formula	symmetry	system	method	remark	result
Rb2NaMnO4	P21/m	(010) surface plane, 5.9 Å thick	HSE	-	calculated Eg 3.60 eV
Sc3Pd2	P4/mmm	-	GGA-PBEsol	-	stiffness matrix element C33 115.5 GPa; stiffness matrix element C44 46.84 GPa; Poisson's ratio (Voigt–Reuss–Hill average) 0.314; longitudinal sound velocity vl (polycrystalline) 4.900 km/s; polycrystalline shear wave velocity 2.553 km/s; Debye temperature derived from elastic moduli 320.4 K
LiCaSb	Pnma	Mg substituting for Li, 1 in 8	GGA-PBEsol	-	substitution energy E_sub 1.03 eV
Sc5Ge2Te2	Cmce	Si substituting for Ge, 1 in 8	r2SCAN+SOC	-	D(E) averaged from about 0.4 eV below to about 0.4 eV above EF 0.787 states/eV per atom
Sc3Te4	C2/m	(001) surface, 12.6 Å film	GGA-PBEsol	-	workfunction 4.67 eV
MoCo3	I4/mmm	-	LDA	-	D(E) averaged from about 0.4 eV below to about 0.4 eV above EF 1.245 states/eV per atom; spin polarization ratio near the Fermi energy -14.35 %; largest on-site spin moment 0.822 Bohr magnetons
Ru3B	Cmcm	(110) surface plane, 8.0 Å thick	optB88-vdW	-	calculated Eg 0.00 eV
CaTl2Br4	P-1	point defect V_Br⁰ (2-fold site), cell size N_atoms = 35	r²SCAN	-	calculated widest DOS gap near the Fermi level EF 2.660 eV; calculated occupied-unoccupied gap 0.669 eV
Y2CoZn	Fm-3m	point defect Ni_Co, 1/8 substitution	HSE	-	substitution energy E_sub -1.08 eV
Ru3RhPt2	P3m1	(11-20) surface plane, 4.1 Å thick	HSE03	-	calculated Eg 0.00 eV
Mn2FeCo	-	(11-20) film, about 7 Å thick	LDA	doubtful	net magnetization 0.93 μB per atom
HgGaSbTe	R3m	(11-20) surface, 4.4 Å film	LDA	-	electron affinity 4.16 eV
BaMg2N2O8	P-3	-	vdW-DF3-opt2	-	volume 13.6 Å^3/atom
YbAgGe	P-62m	-	LDA	-	E_form -0.62 eV atom⁻¹
Y6Pt13Ga4	Im-3m	point defect Au_Pt (next to 6 Y), 1/26 substitution	GGA-PBEsol	-	D(E) averaged from about 0.4 eV below to about 0.4 eV above EF 0.406 states/eV per atom
Sr4PoS3	Pm-3m	-	SG4	-	CBM effective mass 0.38 m_0